First-principles data

1. Nb₅Mn₄Co [P4/mmm]: PET-OMat-S (machine-learned potential) lowest optical phonon at the zone centre (negative if imaginary) 54.98 cm⁻¹
2. Mg3BN3 [P4/mmm]: DFT (PBEsol) lowest optical phonon at the zone centre (negative if imaginary) 145.5 cm⁻¹
3. CaYSe2 [P4/mmm]: DFT (PBEsol) lowest optical phonon at the zone centre (negative if imaginary) 84.15 cm⁻¹
4. CS₂ [Cmce], at 4 GPa: r²SCAN+D3(BJ) lowest optical phonon at the zone centre (negative if imaginary) 73.46 cm⁻¹
5. Mn2SiSe4 [I-42m]: DFT (PBEsol) lowest optical phonon at the zone centre (negative if imaginary) 52.51 cm⁻¹
6. Ca₂HgO₃ [P3̄m1]: DFT (r2SCAN) lowest optical phonon at the zone centre (negative if imaginary) 77.95 cm⁻¹
7. RuFeNi₄ [Pmmm]: SevenNet-0 (machine-learned potential) lowest optical phonon at the zone centre (negative if imaginary) 66.18 cm⁻¹
8. TmCsTe₂ [R3̄m]: MACE-MPA-0 (machine-learned potential) lowest optical phonon at the zone centre (negative if imaginary) 45.33 cm⁻¹
9. Cu₂MnGa [Fm3̄m]: MACE-MPA-0 (machine-learned potential) lowest optical phonon at the zone centre (negative if imaginary) 125.4 cm⁻¹
10. WAsS5 [C2/c]: DFT (PBEsol) lowest optical phonon at the zone centre (negative if imaginary) 48.17 cm⁻¹
11. TaTi₃Bi₂P₂ [P3m1]: PET-MAD-S 1.6 (machine-learned potential) lowest optical phonon at the zone centre (negative if imaginary) 73.28 cm⁻¹
12. Pt5Ru [Cmmm]: PET-OMat-S (machine-learned potential) lowest optical phonon at the zone centre (negative if imaginary) 92.27 cm⁻¹
13. PrAg₂Ga₂ [I4/mmm]: PET-OMat-S (machine-learned potential) lowest optical phonon at the zone centre (negative if imaginary) 60.41 cm⁻¹
14. WGa₁₂ [Im3̄]: SevenNet-l3i5 (machine-learned potential) lowest optical phonon at the zone centre (negative if imaginary) 44.18 cm⁻¹
15. Ru₂FeNiAl₄ [P4mm]: PET-OMat-S (machine-learned potential) lowest optical phonon at the zone centre (negative if imaginary) 108.5 cm⁻¹
16. LiNbRhTl [F-43m]: DFT (PBEsol) lowest optical phonon at the zone centre (negative if imaginary) 153.4 cm⁻¹, birefringence (extraordinary less ordinary index) 0.000
17. alpha-NbO₂ [I4₁/a], (001) biaxial strain, ε = +0.5%: DFT (PBEsol) lowest optical phonon at the zone centre (negative if imaginary) 68.83 cm⁻¹
18. Cr₃Au₅ [Cmmm]: PET-OMat-S (machine-learned potential) (remark: not the ground state) lowest optical phonon at the zone centre (negative if imaginary) 51.74 cm⁻¹
19. Ta5Mo3N8 [Amm2]: DFT (PBEsol) lowest optical phonon at the zone centre (negative if imaginary) 126.4 cm⁻¹
20. ordered In₀.₈Al₀.₂P₀.₆Sb₀.₄ [I4̄m2]: MACE-MPA-0 (machine-learned potential) lowest optical phonon at the zone centre (negative if imaginary) 45.26 cm⁻¹
21. NbSb₆O₁₂ [R3̄]: SevenNet-l3i5 (machine-learned potential) lowest optical phonon at the zone centre (negative if imaginary) 58.07 cm⁻¹
22. NiCu₂Al₄ [Cmmm]: DFT (PBEsol) lowest optical phonon at the zone centre (negative if imaginary) 102.4 cm⁻¹
23. Sr₂AuSn [Amm2]: hybrid DFT (HSE06) lowest optical phonon at the zone centre (negative if imaginary) 42.02 cm⁻¹
24. Hf₄MnRu [Pmmn]: PET-OMat-S (machine-learned potential) lowest optical phonon at the zone centre (negative if imaginary) 48.75 cm⁻¹